Q: What does RPBE//rev-vdW-DF2 give for hfac* + NH₃* → Hhfac* + NH₂* on Ru(0001) (Hhfac: hexafluoroacetylacetone (enol), hfac: hexafluoroacetylacetonate) (remark: not checked against measurements)?
A: The reaction energy with each species adsorbed separately is 0.36 eV.